Simulation summary

With r2SCAN+rVV10, we obtain for CaMgTl2I6 [Pm] an average nearest-neighbor distance around Ca (CN = 6) of 3.108 angstrom and an average nearest-neighbor distance around Mg (CN = 6) of 2.967 angstrom.
With MS-PBEl, we obtain for CoIrGe2 [Pmn21] (+1% uniaxial strain along [010]) a calculated bandgap energy of 0.0 eV.
Calculations on NaMg4Sb3 [P4/mmm] (at 2 GPa) with HSE06 (remark: doubtful: two programs disagree under PBEsol) yield a wavenumber of the lowest-lying optical phonon at the Brillouin zone centre (negative if imaginary) of -29.77 cm^-1.
Calculations on Ti3CuAl2 [P2/m] with r2SCAN yield a cell length a of 4.794 angstrom, a b of 2.855 angstrom, a lattice parameter c of 6.737 angstrom, a mass density of 4.704 g/cm3, a mean nearest-neighbour (NN) spacing of 2.686 angstrom and a β (conventional cell) of 91.29 °.
Calculations on GePb5Sn2 [Pm] (+1.5% (001) biaxial strain) with HSE06 yield a calculated bandgap energy of 0.0 eV.
Calculations on A15 PbV3 with r2SCAN (remark: doubtful; without LO-TO splitting) yield a highest phonon wavenumber at q = 0 (without LO–TO splitting) of 238 cm^-1.
With BLYP, we obtain for Ba2FN [R-3m] a volume per atom of 25 Å^3/atom.
With r2SCAN, we obtain for Ba4NiZn [P4/mmm] an E_f of 0.0 eV/atom.
Calculations on Sc2Zn2Zr3 [R3m] with PET-MAD-S 1.6 (machine-learned potential) yield a modulus of rigidity (Hill average) of 37.38 GPa, an isotropic Young's modulus in the Voigt–Reuss–Hill (VRH) scheme of 95.83 GPa, an elastic stiffness c11 of 142.2 GPa, an elastic stiffness c12 of 51.52 GPa, an elastic stiffness c13 of 29.87 GPa and an elastic stiffness c33 of 152.4 GPa.
With PBEsol+DMFT, we obtain for BaIr2Ru [R3m] a largest lasting magnetic moment of any d shell in the paramagnetic regime of 0.321 μB, a largest equal-time local magnetic moment of any d shell of 1.575 μB and a QP mass enhancement of 1.161.
With PET-MAD-S 1.6 (machine-learned potential), we obtain for IrPdCuGa [F-43m] an E_f of -0.4 eV/atom.
Calculations on PtRh2Zn [I4/mmm] with r2SCAN yield a volume per atom of 14 Å^3/atom.
With LDA, we obtain for Ca2CdNi2 [Immm] (remark: without LO-TO splitting) a highest phonon wavenumber at q = 0 (without LO–TO splitting) of 230 cm^-1.
Calculations on Ba2SrZn2 [P-3m1] with HSE06 yield a calculated bandgap energy of 0.0 eV.
With WC, we obtain for Al2InGaAsSb3 [Amm2] a calculated bandgap energy of 0.0 eV.
With LDA, we obtain for BGaP2 [P-4m2] an E_f of -0.2 eV/atom.
Calculations on B3Nb2 [Imm2] (cell parameters taken from W2B3) with r2SCAN yield a D(E) averaged from about 0.2 eV below to about 0.2 eV above E_F of 0.406 states/eV per atom, an intraband plasma frequency ω_p (isotropic average) of 4.660 eV and a product of resistivity and electron mean free path, averaged over directions of 10.14 10⁻¹⁶ Ω m².
With PBEsol, we obtain for Sr2SnO4 (strontium orthostannate) [P2_1/m] (P = 4 GPa) a wavenumber of the lowest-lying optical phonon at the Brillouin zone centre (negative if imaginary) of -118.2 cm^-1, a mean electronic dielectric constant ε_∞ of 3.628 and a n_avg (long-wavelength limit, mean over directions) of 1.905.
Calculations on MoSi [Pm-3m] with HSE06 yield a calculated bandgap energy of 0.0 eV.
Calculations on AgLaSe3Sr [Cmcm] with r2SCAN yield a directional harmonic mean hole mass ⟨1/m_h*⟩⁻¹ of 0.763 mₑ.
With HSE06, we obtain for AuLaPdZn [R3m] a wavenumber of the lowest-lying optical phonon at the Brillouin zone centre (negative if imaginary) of 78.37 cm^-1.
With r2SCAN, we obtain for L21 AlCo2Ta (-2.25% equibiaxial strain in (001), other strain components zero) a mean nearest-neighbour (NN) spacing of 2.526 angstrom, a minimum first-shell distance around Ta of 2.526 angstrom and a distance from tantalum to the furthest atom in its first coordination sphere of 2.526 angstrom.
With PBEsol, we obtain for Ag2Ba2S5Sc2Se [Cm] a directional harmonic mean hole mass ⟨1/m_h*⟩⁻¹ of 0.453 mₑ, a modulus of rigidity (Hill average) of 30.04 GPa, an isotropic Young's modulus in the Voigt–Reuss–Hill (VRH) scheme of 78.13 GPa, a Poisson's ratio ν_H in the Hill approximation of 0.301 and a longitudinal wave velocity of the polycrystalline aggregate of 4.579 km/s.
With vdW-DF2, we obtain for In2LaPd4 [I4/mmm] a volume per atom of 22 Å^3/atom.